Calculated properties

r2SCAN+rVV10 predicts that MeOH adsorbed on bare TiN(111), ending in Ti (non-dissociative adsorption, θ = 1.08 nm⁻²) (remark: the slab's magnetism is unchecked; the slab's magnetism is probably much exaggerated; at best metastable, as a reacted form is lower in r2SCAN+rVV10) has a net atoms-in-molecules (Bader) charge on the adsorbate of -0.17 e, a change in surface work function due to the adsorbate of -0.86 eV and a size of the Hirshfeld-partitioned spin moment on the adsorbed species of 0.08 μB. rev-vdW-DF2 predicts that Cl* on Si-terminated C54-TiSi2(111) (Si precoverage 18.4 nm⁻²) (lateral cell area: 1.36 nm²) (remark: the surface itself rearranges; the layer rearranges into a lower form than its reference; an adsorbed state may be short-lived; the layer is metastable) has a net QTAIM charge on the adsorbate of -0.74 e, a ΔΦ (after minus before adsorption) of 0.28 eV and a top harmonic vibrational frequency of the adsorbed species of 324 cm^-1. r2SCAN+rVV10 gives ZrCl4 adsorbed on bare Pt(111) (coverage 0.94 per nm², intact) a net atoms-in-molecules (Bader) charge on the adsorbate of 0.12 e and a change in surface work function due to the adsorbate of 0.03 eV. rev-vdW-DF2 predicts that atomic H adsorbed on Ru(0001) precovered with 11.8 O per nm² (1.02 nm² cell) has a net QTAIM charge on the adsorbate of -0.14 e, a ΔΦ (after minus before adsorption) of -0.02 eV and a top harmonic vibrational frequency of the adsorbed species of 1204 cm^-1. rev-vdW-DF2 predicts that TaCp(NH)(CO)2 adsorbed on N-terminated ε-TaN(10-11) (remark: some starts fell apart, so it may be short-lived) has a net QTAIM charge on the adsorbate of -2.53 e, an adsorption-induced work function change at a coverage of one adsorbate per 1.96 nm² of -0.21 eV and a top harmonic vibrational frequency of the adsorbed species of 3393 cm^-1. rev-vdW-DF2 predicts that NH2NH adsorbed on Mo(110) precovered with 12.5 NH per nm² (1.12 nm² cell) has a net QTAIM charge on the adsorbate of -0.49 e, a ΔΦ (after minus before adsorption) of 0.06 eV and a top harmonic vibrational frequency of the adsorbed species of 3319 cm^-1. r2SCAN+rVV10 predicts that HexSH adsorbed on β-Si3N4(0001) with 6.0 F and 6.0 NH per nm² (coverage 0.67 per nm², intact) has a net atoms-in-molecules (Bader) charge on the adsorbate of 0.07 e and an adsorption-induced change in vacuum level, ΔE_vac of -0.33 eV. r2SCAN+rVV10 gives thiophene adsorbed on α-cristobalite SiO2(101) with 4.9 single silanols per nm² (coverage 0.61 per nm², intact) a net atoms-in-molecules (Bader) charge on the adsorbate of 0.05 e and an adsorption-induced change in vacuum level, ΔE_vac of -0.25 eV. r2SCAN+rVV10 gives GaMe3 adsorbed on hydroxylated hexagonal La2O3(0001), with 10.0 OH per nm² (non-dissociative adsorption, θ = 0.83 nm⁻²) (remark: one of several forms of this termination; the surface is metastable, as it has a lower form; a bond of the surface opens) a net atoms-in-molecules (Bader) charge on the adsorbate of -0.10 e and an adsorption-induced change in vacuum level, ΔE_vac of 0.71 eV. r2SCAN+rVV10 gives iPrNH2 adsorbed on bare Cu(111) (non-dissociative adsorption, θ = 1.14 nm⁻²) a net atoms-in-molecules (Bader) charge on the adsorbate of 0.08 e and a change in surface work function due to the adsorbate of -1.26 eV. r2SCAN+rVV10 gives AlMe2Cl adsorbed on a free sheet of graphene (coverage 0.77 per nm², intact) a net atoms-in-molecules (Bader) charge on the adsorbate of 0.00 e and a change in surface work function due to the adsorbate of 0.23 eV. r2SCAN+rVV10 predicts that O3 on clean NiAl(110) (non-dissociative adsorption, θ = 1.08 nm⁻²) (remark: a lower site may have been missed; at best metastable, as a reacted form is lower in r2SCAN+rVV10) has a net atoms-in-molecules (Bader) charge on the adsorbate of -1.70 e and a change in surface work function due to the adsorbate of 0.24 eV.